r2SCAN+rVV10 gives Sn(110) (I4_1/amd) on top of Ir(111) (Fm-3m), lattice match 2 an ideal work of separation (W_sep) of 3.09 J/m², a d_min (film–substrate) of 2.61 Å and a contact potential difference of -1.10 eV.
r2SCAN+rVV10 gives Ti8C5(0001) (R-3m) on top of HoTl(111) (Pm-3m) an ideal work of separation (W_sep) of 2.92 J/m², a d_min (film–substrate) of 2.28 Å and a contact potential difference of 0.783 eV.
r2SCAN+rVV10 predicts that AuSn(10-10) (P6_3/mmc) on top of Ag2F(10-10) (P-3m1) has an ideal work of separation (W_sep) of 1.54 J/m², a d_min (film–substrate) of 2.14 Å and a contact potential difference of -0.579 eV.
r2SCAN+rVV10 predicts that MgGeO3(11-1) (C2/c) on top of GaSe(0001) (P-6m2) has an ideal work of separation (W_sep) of 0.329 J/m², a d_min (film–substrate) of 3.15 Å and a dipole potential step across the interface of 0.171 eV.
r2SCAN+rVV10 gives FeCo(110) (Pm-3m) on top of CsH(110) (Fm-3m) (remark: this method failed a lab check: work of separation) an ideal work of separation (W_sep) of 1.28 J/m².
r2SCAN+rVV10 gives HoAs(100) (Fm-3m) on top of Sc2Te3(001) (Fddd) (remark: this method failed a lab check: work of separation) an ideal work of separation (W_sep) of 0.633 J/m².
r2SCAN+rVV10 predicts that SrN2O6(100) (Pa-3) on top of RbI(100) (Fm-3m) has an ideal work of separation (W_sep) of 0.285 J/m², a d_min (film–substrate) of 2.91 Å and a dipole potential step across the interface of 1.08 eV.
r2SCAN+rVV10 predicts that Zr3Al3C5(0001) (P6_3/mmc) on top of Si2N2O(010) (Cmc2_1) (remark: this method failed a lab check: work of separation) has an ideal work of separation (W_sep) of 2.76 J/m².
r2SCAN+rVV10 predicts that Ga2Se3(010) (Cc) on top of Au2O3(010) (Fdd2) has an ideal work of separation (W_sep) of 2.18 J/m², a d_min (film–substrate) of 1.89 Å and a dipole potential step across the interface of -1.04 eV.
r2SCAN+rVV10 gives CuAu3(110) (Pm-3m) on top of CaMg2N2(10-11) (P-3m1), lattice match 2 (remark: this method failed a lab check: work of separation) an ideal work of separation (W_sep) of 1.60 J/m².
r2SCAN+rVV10 gives TeO2(100) (P4_12_12) on top of MgS(100) (Fm-3m) an ideal work of separation (W_sep) of 0.358 J/m², a d_min (film–substrate) of 1.99 Å and a dipole potential step across the interface of -0.611 eV.
r2SCAN+rVV10 gives Si(100) (Fd-3m) on top of NaCl(100) (Fm-3m), lattice match 2 an ideal work of separation (W_sep) of 0.296 J/m², a d_min (film–substrate) of 2.28 Å and a dipole potential step across the interface of 1.34 eV.
r2SCAN+rVV10 gives Pd3Sn(100) (Pm-3m) on top of KZnF3(100) (Pm-3m) (remark: this method failed a lab check: work of separation) an ideal work of separation (W_sep) of 1.06 J/m².
r2SCAN+rVV10 predicts that P63/mmc C(0001) on Pnma SrH2(001) (remark: this method failed a lab check: work of separation) has an ideal work of separation (W_sep) of 0.318 J/m².
r2SCAN+rVV10 gives LuN(100) (Fm-3m) on top of Ca3SnO(110) (Pm-3m), lattice match 2 an ideal work of separation (W_sep) of 0.661 J/m², a d_min (film–substrate) of 2.49 Å and a dipole potential step across the interface of 0.329 eV.
r2SCAN+rVV10 predicts that Pm-3n Nb3Sn(111) on R-3m Sb2Te3(0001) (remark: this method failed a lab check: work of separation) has an ideal work of separation (W_sep) of 2.61 J/m².
r2SCAN+rVV10 predicts that LaGa2(10-11) (P6/mmm) on top of NiSi(111) (Pnma) has an ideal work of separation (W_sep) of 2.90 J/m², a d_min (film–substrate) of 2.37 Å and a contact potential difference of -0.832 eV.
r2SCAN+rVV10 gives RbCaF3(110) (Pm-3m) on top of Ge(110) (Fd-3m), lattice match 2 an ideal work of separation (W_sep) of 0.699 J/m², a d_min (film–substrate) of 1.90 Å and a dipole potential step across the interface of -1.52 eV.
r2SCAN+rVV10 predicts that Fm-3m MgSe(100) on P-4m2 InGaP2(001) [zincblende (100)], fit 3 has an ideal work of separation (W_sep) of 0.975 J/m², a d_min (film–substrate) of 2.61 Å and a dipole potential step across the interface of -0.817 eV.
r2SCAN+rVV10 predicts that In(101) (I4/mmm) on top of MnGa(001) (P4/mmm) has an ideal work of separation (W_sep) of 2.38 J/m² and a d_min (film–substrate) of 2.75 Å.
r2SCAN+rVV10 predicts that WN(10-10) (P-6m2) on top of MoB(001) (I4_1/amd), lattice match 2 has an ideal work of separation (W_sep) of 2.34 J/m², a d_min (film–substrate) of 1.49 Å and a contact potential difference of 0.409 eV.
r2SCAN+rVV10 gives YInO3(11-20) (P6_3cm) on top of Sr3P4(110) (Fdd2) an ideal work of separation (W_sep) of 0.972 J/m², a d_min (film–substrate) of 1.70 Å and a dipole potential step across the interface of 0.974 eV.
r2SCAN+rVV10 gives the Pt(001)/Ta2O5(111) (B-type pentoxide type) interface (remark: this method failed a lab check: a work of adhesion's change between two substrates) a separation work of 1.10 J/m², a work of adhesion (lesser of the work of separation and twice the metal surface energy) of 1.10 J/m² and a contact angle (CA) of 124 °.
r2SCAN+rVV10 gives Ag(100) (Fm-3m) on top of Mg2PN3(100) (Cmc2_1) (remark: this method failed a lab check: work of separation) an ideal work of separation (W_sep) of 1.01 J/m².
r2SCAN+rVV10 predicts that Au(100) (Fm-3m) on top of Ag2BaGeS4(001) (I-42m) (remark: this method failed a lab check: work of separation) has an ideal work of separation (W_sep) of 1.05 J/m².
r2SCAN+rVV10 gives AlN(10-10) (P6_3mc) on top of AlGaN2(010) (Pmc2_1) [wurtzite (10-10)] an ideal work of separation (W_sep) of 4.61 J/m², a d_min (film–substrate) of 1.89 Å and a dipole potential step across the interface of -0.391 eV.
r2SCAN+rVV10 predicts that Na2O(111) (Fm-3m) on top of Na2HgO2(001) (I4/mmm) has an ideal work of separation (W_sep) of 0.551 J/m², a d_min (film–substrate) of 2.31 Å and a dipole potential step across the interface of -0.169 eV.
r2SCAN+rVV10 predicts that AgCoO2(0001) (P6_3/mmc) on top of SnNb2O6(100) (C2/c) has an ideal work of separation (W_sep) of 1.11 J/m², a d_min (film–substrate) of 2.20 Å and a dipole potential step across the interface of 0.287 eV.
r2SCAN+rVV10 predicts that In(101) (I4/mmm) on top of HfB2(11-20) (P6/mmm), lattice match 3 has an ideal work of separation (W_sep) of 2.34 J/m², a d_min (film–substrate) of 2.40 Å and a contact potential difference of -0.533 eV.
r2SCAN+rVV10 gives Pm-3m ScF3(110) on R-3m RbTmS2(10-14) an ideal work of separation (W_sep) of 0.779 J/m², a d_min (film–substrate) of 2.12 Å and a dipole potential step across the interface of 3.10 eV.
r2SCAN+rVV10 predicts that Pnma IrSi(010) on Cmcm BaPdS2(110) (remark: this method failed a lab check: work of separation) has an ideal work of separation (W_sep) of 1.18 J/m².
r2SCAN+rVV10 predicts that Ti2InN(0001) (P6_3/mmc) on top of Ru(0001) (P6_3/mmc), lattice match 2 has an ideal work of separation (W_sep) of 5.78 J/m², a d_min (film–substrate) of 2.40 Å and a contact potential difference of -0.280 eV.